Within HSE06 hybrid DFT, the (010) surface of Hg2ZnSeTe2 in Cm (8.8 Å film) is found to have a conduction band minimum below the vacuum level of 3.99 eV. Within DFT (PBEsol), the neutral S vacancy (VS) (3-fold site) in a sheet of Sb2STe2 (40-atom cell) (remark: doubtful) is found to have a conduction band minimum below the vacuum level of 4.48 eV.